Calculations on ZrTaC2 in P4/mmm with DFT-LDA (remark: doubtful: it includes the strain energy of another functional's geometry) yield a formation enthalpy of -0.79 eV/atom.
Calculations on a two-dimensional structure of hafnium diselenide (HfSe<sub>2</sub>) in P6<sub>3</sub>/mmc, #194 (1 ML) with PET-MAD-S 1.6 (machine-learned potential) (remark: doubtful: it includes the strain energy of another functional's geometry) yield a formation enthalpy of -1.32 eV/atom.
With GGA-PBE, we obtain for PdNi<sub>7</sub>Ge<sub>4</sub>Si<sub>4</sub> in Pm, #6 a formation enthalpy of -0.40 eV/atom.
Calculations on diruthenium phosphide (Ru<sub>2</sub>P) in Fm-3m, #225 with vdW-DF (remark: doubtful: it includes the strain energy of another functional's geometry) yield a formation enthalpy of -0.14 eV/atom.
Calculations on zirconium titanate (ZrTiO<sub>4</sub>) in P2<sub>1</sub>, #4 with RPBE (remark: doubtful: it includes the strain energy of another functional's geometry) yield a formation enthalpy of -3.04 eV/atom. Experiment gives ZrTiO4 (Pbcn) a formation enthalpy of -2024.1 kJ/mol (298 K).
Calculations on Zn7CdS2Se2Te4 in Pm with PET-OMat-S (machine-learned potential) yield a formation enthalpy of -0.56 eV/atom.
With GGA-PBE, we obtain for rhombohedral Al4C3 in R-3m (remark: doubtful: it includes the strain energy of another functional's geometry) a formation enthalpy of -0.12 eV/atom. In the lab, it shows a formation enthalpy of -209 kJ/mol (298 K).
Calculations on In<sub>2</sub>Al<sub>2</sub>SiO<sub>8</sub> in C2/m, #12 with SevenNet-0 (machine-learned potential) yield a formation enthalpy of -2.25 eV/atom.
With r²SCAN, we obtain for Al6P2Sb3As in Cm a formation enthalpy of -0.43 eV/atom.
With DFT-LDA, we obtain for Ti<sub>2</sub>Sn<sub>2</sub>S<sub>5</sub>Se<sub>3</sub> in Pm, #6 (remark: doubtful: it includes the strain energy of another functional's geometry) a formation enthalpy of -0.81 eV/atom.
With optB88-vdW, we obtain for TiNb<sub>2</sub>Co<sub>4</sub>Al<sub>5</sub> in Pm, #6 (remark: doubtful: it includes the strain energy of another functional's geometry) a formation enthalpy of -0.31 eV/atom.
Calculations on Sn3Ge5Si4C4 in Cm with PET-OMat-S (machine-learned potential) yield a formation enthalpy of 0.22 eV/atom.
Calculations on Cu<sub>3</sub>NiAl<sub>4</sub> in Im-3m, #229 with r²SCAN (remark: doubtful: it includes the strain energy of another functional's geometry) yield a formation enthalpy of -0.33 eV/atom.
Calculations on Ge<sub>2</sub>Sb<sub>2</sub>Se<sub>5</sub> in Cm, #8 with MACE-MPA-0 (machine-learned potential) yield a formation enthalpy of -0.21 eV/atom.
Calculations on Ti3AlO6 in R3 with GGA-PBEsol yield a formation enthalpy of -2.99 eV/atom.
With PBE+D3, we obtain for In<sub>2</sub>GaAsSb<sub>2</sub> in Imm2, #44 a formation enthalpy of -0.16 eV/atom.
With PET-OMAD-S (machine-learned potential), we obtain for GST124 (GeSb<sub>2</sub>Te<sub>4</sub>) in R3m, #160 (remark: doubtful: it includes the strain energy of another functional's geometry) a formation enthalpy of -0.11 eV/atom. Experiment gives GeSb2Te4 (phase not stated) a formation enthalpy of -92 kJ/mol, or -0.136 eV/atom.
Calculations on a two-dimensional structure of BiSbTe<sub>3</sub> in R3m, #160 (1 ML) with DFT-LDA yield a formation enthalpy of -0.10 eV/atom.
Calculations on yttrium orthoaluminate (YAlO<sub>3</sub>) in R-3c, #167 with r²SCAN (remark: doubtful: it includes the strain energy of another functional's geometry) yield a formation enthalpy of -3.60 eV/atom. As measured, YAlO3 (perovskite, Pnma) has a formation enthalpy of -1813.4 kJ/mol, or -3.7589 eV/atom (298 K).
Calculations on Fe<sub>3</sub>CoNi<sub>4</sub>B<sub>4</sub> in Amm2, #38 with LAK (remark: doubtful: it includes the strain energy of another functional's geometry) yield a formation enthalpy of -0.11 eV/atom.
Calculations on TiTaSi<sub>2</sub> in R-3m, #166 with GGA-PBE yield a formation enthalpy of -0.27 eV/atom.
Calculations on Na2Li2B2O5 in P1 with MACE-MPA-0 (machine-learned potential) yield a formation enthalpy of -2.29 eV/atom.
Calculations on Hf3P2S3 in P-62m with PET-OMat-S (machine-learned potential) yield a formation enthalpy of -1.13 eV/atom.
Calculations on Ga<sub>5</sub>AlP<sub>2</sub>NAs<sub>3</sub> in Pm, #6 with PET-MAD-S 1.6 (machine-learned potential) yield a formation enthalpy of -0.39 eV/atom.